{"formula": "In3As2Sb", "sg": "P3m1", "case": "(11-20) surface, 4.4 Å film", "xc": "DFT-PBEsol", "mean distance to the nearest neighbour [Å]": 2.628, "distance between the film's outermost nuclei [Å]": 3.152, "shortest distance between two atoms [Å]": 2.591}
{"formula": "HfPd2", "case": "(110) film, about 10 Å thick, with Zn for the outermost Pd", "xc": "DFT-PBE", "mean distance to the nearest neighbour [Å]": 2.713, "height between the outermost atoms [Å]": 7.543, "distance from a replaced site to the nearest atom of the rest of the film [Å]": 2.847}
{"formula": "CoMnP2", "case": "(010)-oriented film, thickness: approx. 10 Å, indexing: ordered cell, substitution: As for outermost P", "xc": "DFT-PBEsol", "mean distance to the nearest neighbour [Å]": 2.254, "height between the outermost atoms [Å]": 9.953, "distance from a replaced site to the nearest atom of the rest of the film [Å]": 2.355}
{"formula": "Ti3SeS2", "sg": "Cm", "case": "(010) surface, 9.8 Å film", "xc": "DFT-PBEsol", "mean distance to the nearest neighbour [Å]": 2.424, "distance between the film's outermost nuclei [Å]": 8.945, "shortest distance between two atoms [Å]": 2.341}
{"formula": "Au2InSb", "sg": "P21/m", "case": "(010) surface, 8.6 Å film", "xc": "DFT-PBE", "mean distance to the nearest neighbour [Å]": 2.834, "distance between the film's outermost nuclei [Å]": 5.774, "shortest distance between two atoms [Å]": 2.756}
{"formula": "Sr2CuO3", "sg": "Immm", "case": "(001) surface, 6.4 Å film", "xc": "DFT-PBE", "mean distance to the nearest neighbour [Å]": 2.169, "distance between the film's outermost nuclei [Å]": 3.922, "shortest distance between two atoms [Å]": 1.961}
{"formula": "TiSiC2", "sg": "R3m", "case": "(11-20)-oriented surface, 4.8 Å thin film", "xc": "DFT-PBEsol", "mean distance to the nearest neighbour [Å]": 1.875, "distance between the film's outermost nuclei [Å]": 3.333, "shortest distance between two atoms [Å]": 1.804}
{"formula": "HfVSi4", "sg": "Amm2", "case": "(010)-oriented surface, 3.6 Å thin film", "xc": "DFT-PBE", "mean distance to the nearest neighbour [Å]": 2.453, "distance between the film's outermost nuclei [Å]": 3.297, "shortest distance between two atoms [Å]": 2.369}
{"formula": "delta′-NbN", "case": "(10-10)-oriented surface, 12.9 Å thin film", "xc": "DFT-PBE", "mean distance to the nearest neighbour [Å]": 2.179, "distance between the film's outermost nuclei [Å]": 11.66, "shortest distance between two atoms [Å]": 2.135}
{"formula": "ZnSe", "case": "(110)-oriented surface, 11.9 Å thin film", "xc": "DFT-PBEsol", "mean distance to the nearest neighbour [Å]": 2.405, "distance between the film's outermost nuclei [Å]": 10.33, "shortest distance between two atoms [Å]": 2.381}
{"formula": "Sr2AgO4", "sg": "I4/mmm", "case": "(001) surface, 18.7 Å film", "xc": "DFT-PBE", "mean distance to the nearest neighbour [Å]": 2.179, "distance between the film's outermost nuclei [Å]": 16.62, "shortest distance between two atoms [Å]": 2.049}
{"formula": "InCu3O2", "sg": "R-3m", "case": "(0001) surface, 6.5 Å film", "xc": "DFT-PBEsol", "mean distance to the nearest neighbour [Å]": 1.915, "distance between the film's outermost nuclei [Å]": 4.061, "shortest distance between two atoms [Å]": 1.824}
{"formula": "cubic K3Sb", "sg": "Fm-3m", "case": "(110) surface, 5.9 Å film", "xc": "DFT-PBEsol", "mean distance to the nearest neighbour [Å]": 3.506, "distance between the film's outermost nuclei [Å]": 3.542, "shortest distance between two atoms [Å]": 3.495}
{"formula": "HfTaCN", "sg": "R3m", "case": "(11-20) surface, 7.9 Å film", "xc": "DFT-PBEsol", "mean distance to the nearest neighbour [Å]": 2.120, "distance between the film's outermost nuclei [Å]": 6.365, "shortest distance between two atoms [Å]": 2.057}
{"formula": "Hf4S5Se3", "sg": "Cm", "case": "two-dimensional structure, 1-layer-thick film", "xc": "r2SCAN+D3(BJ)", "mean distance to the nearest neighbour [Å]": 2.563, "height between the outermost atoms [Å]": 3.319, "lattice constant a [Å]": 3.677, "lattice constant b [Å]": 12.70}
{"formula": "alpha-TiPd", "case": "(110)-oriented surface, 9.6 Å thin film", "xc": "DFT-PBE", "mean distance to the nearest neighbour [Å]": 2.613, "distance between the film's outermost nuclei [Å]": 8.101, "shortest distance between two atoms [Å]": 2.568}
{"formula": "Au3CuIn2", "sg": "P4mm", "case": "(110) surface, 10.0 Å film", "xc": "DFT-PBEsol", "mean distance to the nearest neighbour [Å]": 2.776, "distance between the film's outermost nuclei [Å]": 7.847, "shortest distance between two atoms [Å]": 2.713}
{"formula": "HfTaN2", "sg": "P-6m2", "case": "(11-20)-oriented surface, 4.5 Å thin film", "xc": "DFT-PBEsol", "mean distance to the nearest neighbour [Å]": 2.037, "distance between the film's outermost nuclei [Å]": 2.942, "shortest distance between two atoms [Å]": 1.978}
{"formula": "GaAl2PAs2", "sg": "Imm2", "case": "(100)-oriented surface, 8.0 Å thin film", "xc": "DFT-PBE", "mean distance to the nearest neighbour [Å]": 2.394, "distance between the film's outermost nuclei [Å]": 6.571, "shortest distance between two atoms [Å]": 2.339}
{"formula": "Sn2BiSb3Te8", "sg": "Pm", "case": "two-dimensional structure, 1-layer-thick film", "xc": "rev-vdW-DF2", "mean distance to the nearest neighbour [Å]": 3.066, "height between the outermost atoms [Å]": 11.23, "lattice constant a [Å]": 4.355, "lattice constant b [Å]": 7.552}
{"formula": "monoclinic HfO2", "case": "(001)-oriented surface, 5.3 Å thin film", "xc": "DFT-PBE", "mean distance to the nearest neighbour [Å]": 1.989, "distance between the film's outermost nuclei [Å]": 4.494, "shortest distance between two atoms [Å]": 1.977}
{"formula": "Tl2VCS", "sg": "P-6m2", "case": "(11-20)-oriented surface, 5.1 Å thin film", "xc": "DFT (LDA)", "mean distance to the nearest neighbour [Å]": 2.309, "distance between the film's outermost nuclei [Å]": 4.183, "shortest distance between two atoms [Å]": 1.786}
{"formula": "WMoO6", "sg": "Pmn21", "case": "two-dimensional structure, 1-layer-thick film", "xc": "r2SCAN+rVV10", "mean distance to the nearest neighbour [Å]": 1.776, "height between the outermost atoms [Å]": 6.338, "lattice constant a [Å]": 3.703, "lattice constant b [Å]": 3.811}
{"formula": "In", "case": "(001)-oriented film, thickness ≈ 12 Å, Ti substituted for the outermost In", "xc": "DFT-PBE", "mean distance to the nearest neighbour [Å]": 3.003, "height between the outermost atoms [Å]": 8.302, "distance from a replaced site to the nearest atom of the rest of the film [Å]": 2.907}
{"formula": "PtAl", "sg": "P4/mmm", "case": "(110)-oriented surface, 9.0 Å thin film", "xc": "DFT-PBEsol", "mean distance to the nearest neighbour [Å]": 2.591, "distance between the film's outermost nuclei [Å]": 6.748, "shortest distance between two atoms [Å]": 2.533}
{"formula": "NaCoOTe", "sg": "R3m", "case": "(11-20) surface, 4.9 Å film", "xc": "DFT-PBEsol", "remark": "doubtful: the cells may differ in a second way, such as a distortion that only some of them made, so their differences needn't come from the stated change", "mean distance to the nearest neighbour [Å]": 2.113, "distance between the film's outermost nuclei [Å]": 4.934, "shortest distance between two atoms [Å]": 1.842}
{"formula": "beta-Sn3N4", "case": "(0001)-oriented surface, 8.6 Å thin film", "xc": "DFT-r2SCAN", "mean distance to the nearest neighbour [Å]": 2.009, "distance between the film's outermost nuclei [Å]": 7.603, "shortest distance between two atoms [Å]": 1.951}
{"formula": "Pd", "case": "(001) film, about 10 Å thick, with Cu for the outermost Pd", "xc": "DFT-PBE", "mean distance to the nearest neighbour [Å]": 2.635, "height between the outermost atoms [Å]": 7.372, "distance from a replaced site to the nearest atom of the rest of the film [Å]": 2.597}
{"formula": "ZrGeO4", "sg": "Cmmm", "case": "(100)-oriented surface, 6.5 Å thin film", "xc": "DFT-PBEsol", "mean distance to the nearest neighbour [Å]": 1.887, "distance between the film's outermost nuclei [Å]": 6.301, "shortest distance between two atoms [Å]": 1.760}
{"formula": "rhombohedral Bi2Te3", "sg": "R-3m", "case": "two-dimensional structure, 1-layer-thick film", "xc": "r2SCAN+D3(BJ)", "mean distance to the nearest neighbour [Å]": 3.095, "height between the outermost atoms [Å]": 7.552, "lattice constant a [Å]": 4.373}
{"formula": "CuGaSTe", "sg": "R3m", "case": "(11-20)-oriented surface, 7.9 Å thin film", "xc": "DFT-PBEsol", "mean distance to the nearest neighbour [Å]": 2.325, "distance between the film's outermost nuclei [Å]": 6.586, "shortest distance between two atoms [Å]": 2.206}
{"formula": "MoNi4", "sg": "I4/m", "case": "(110) surface, 4.1 Å film", "xc": "DFT-PBE", "mean distance to the nearest neighbour [Å]": 2.463, "distance between the film's outermost nuclei [Å]": 3.081, "shortest distance between two atoms [Å]": 2.459}